| crystal | space group | case | method | remark | result |
|---|---|---|---|---|---|
| hydrogenated silicon nitride glass (SiN:H, H atomic fraction 20%) represented by Si44N62H26 | - | one HF molecule, site of lowest insertion energy in one supercell, nearest atom of the unperturbed glass 2.15 Å from its center, tightest contact H–N 1.58 Å | r²SCAN+rVV10 | not checked against measurements; the glass is a bond-switching model; for the intact gas, which may also react with the glass | dissolution energy (referenced to the free gas, negative if favorable) -0.93 eV; zero-point vibrational energy (ZPVE) correction to the solution energy 0.05 eV |
| Au interstitial in a-TaC | - | optimized from starting points in the largest free-volume pockets, avg. over sites | PBEsol on r²SCAN geometries | not checked against measurements; a learned potential made the glass; the glass settled further at some sites | E_sol vs. bulk Au 0.26 eV |
| Sc interstitial in a-Al2O3 | - | net charge +2, Fermi energy at midgap, cell average over ground-state sites | r2SCAN | not checked against measurements; a learned potential made the glass; an electronic state is unsure; charge or spin leaves the guest in some cells | E_sol vs. bulk Sc -2.26 eV; solution energy with a gas-phase Sc atom as reference -6.27 eV |
| borophosphosilicate glass (BPSG) with 3 B and 2 P atoms per 14 Si atoms (Si28B6P4O75 cell) | - | one Xe atom, site of lowest insertion energy in one supercell, nearest atom of the unperturbed glass 2.97 Å from its center, tightest contact Xe–O 3.24 Å | PBE0-D3(BJ) on r²SCAN+rVV10 geometries | not checked against measurements; the glass is a bond-switching model | dissolution energy (referenced to the free gas, negative if favorable) -0.27 eV |
| hydrogenated amorphous silicon carbide (SiC:H) with 42% H (modelled as Si40C44H60) | - | one Ne atom, at one cell's lowest site, centred 2.93 Å from the nearest atom of the undisturbed glass, closest contact Ne to H 2.93 Å | rev-vdW-DF2 on r²SCAN+rVV10 geometries | not checked against measurements; the glass is a bond-switching model | dissolution energy (referenced to the free gas, negative if favorable) -0.13 eV |
| WN | Pm-3m, #221 | interstitial ruthenium (Ru(i)) | optB86b-vdW on r²SCAN geometries | not checked against measurements | impurity formation energy of Ru with μ_Ru = E_bulk(Ru) 1.70 eV |
| phosphosilicate glass (PSG) with P:Si = 1:8 (Si32P4O74 model) | - | one Cl2 molecule, site of lowest insertion energy in one supercell, nearest atom of the unperturbed glass 3.14 Å from its center, tightest contact Cl–O 2.94 Å | PBE0-D3(BJ) on r²SCAN+rVV10 geometries | not checked against measurements; the glass is a bond-switching model | dissolution energy (referenced to the free gas, negative if favorable) -0.44 eV |
| glassy HfO2 | - | one H2 molecule, site of lowest insertion energy in one supercell, nearest atom of the unperturbed glass 2.18 Å from its center, tightest contact H–O 1.97 Å | PBE0-D3(BJ) on r²SCAN+rVV10 geometries | not checked against measurements; a learned potential made the glass; for the intact gas, which may also react with the glass | dissolution energy (referenced to the free gas, negative if favorable) 0.06 eV |